First-principles data

RbK5As2 (space group P3m1), (11-20) slab, 5.8 Å film / DFT (r2SCAN) / CBM depth below vacuum: 1.7 eV
PdNi4 (space group I4/mmm) / DFT (r2SCAN) / bulk modulus K: 207 GPa
SrMoF6 (space group R-3), In substituting for Mo, 1 in 4 / DFT (r2SCAN) (remark: doubtful: the cells may differ in a second way, such as a distortion that only some of them made, so their differences needn't come from the stated change) / DOS within ~0.4 eV of E_F: 0.250 states/eV per atom
Sn2WMo2S10 (space group Cm), sheet, 2 layers / r2SCAN+D3(BJ)-ATM / CBM depth below vacuum: 5.5 eV
BaIn2Te4 (space group P4/nbm) / MS-PBEl / direction-averaged hole mass m_h (harmonic mean): 0.316 m0
HgIn4P4S (space group R3m), Sb dopant on a S site (Sb(S)), 1 in 4 / DFT (r2SCAN) / substitution energy E_sub: 1.9 eV
Ga2GeS (space group I-42d) / AM05 / cell volume per atom: 22 Å3/atom
theta-TaN (space group P-6m2), Mo substituting for Ta, 1 in 18 / DFT (PBEsol) / substitution energy E_sub: 1.5 eV
Cu2MnSiS4 (space group I-42m), (100) slab, 7.9 Å film / WC / max. atomic spin moment m_s: 3.853 Bohr magnetons
Ta2Ni5 (space group Ibam) / PET-OMat-S (machine-learned potential) / lowest zone-centre optic mode frequency (negative when imaginary): -27.55 cm^-1
Ag2GeS3 (space group Cc), (010) slab, 12.1 Å film / DFT (r2SCAN) / CBM depth below vacuum: 4.6 eV
YPd5Al2 (space group I4/mmm) / MACE-MPA-0 (machine-learned potential) / ΔE_f: -0.9 eV per atom
Co4NiPt4Cu (space group Cm) / DFT (PBEsol) / D_calc: 14.96 g/cm^3 / ⟨d_NN⟩: 2.487 angstrom / a-axis lattice constant: 15.85 angstrom / length of lattice vector b: 2.655 angstrom / unit-cell edge length c: 6.199 angstrom / angle between the a and c axes of the conventional cell: 104.4 °
MoReSe4 (space group Pmmn), sheet, 1 layer / r2SCAN+SOC / workfunction: 4.5 eV
Sr3PdP4 (space group Immm), Ca dopant on a Sr site (Ca(Sr)) (8-fold site), 1 in 12 / DFT (PBEsol) / substitution energy E_sub: 0.2 eV
BaPtAs2O8 (space group P-3), Sb dopant on an As site (Sb(As)), 1 in 6 / hybrid DFT (HSE06) (remark: doubtful: it includes the strain energy of another functional's geometry) / substitution energy E_sub: 1.1 eV